When gaseous [LiH]2 (name: lithium hydride dimer) is calculated with ωB97M-V//ωB97X-D3(BJ) (remark: the ion is at best metastable), the contribution of lithium 2s atomic orbitals to the molecular orbital holding the excess electron in the rearranged anion is 76 %, the contribution of hydrogen 1s atomic orbitals to the molecular orbital holding the excess electron in the rearranged anion is 6 %, the fraction of the rearranged anion's excess-electron orbital lying outside the occupied free-atom shells is 18 % and the root-mean-square radius of the orbital occupied by the excess electron in the rearranged anion is 3.2 Å.

We ran ωB97M-V//ωB97X-D3(BJ) on gaseous [LiCl]2 (name: lithium chloride dimer) (remark: the ion is at best metastable) and found that its contribution of lithium 2s atomic orbitals to the molecular orbital holding the excess electron in the rearranged anion is 85 %, its fraction of the rearranged anion's excess-electron orbital lying outside the occupied free-atom shells is 12 % and its root-mean-square radius of the orbital occupied by the excess electron in the rearranged anion is 2.9 Å.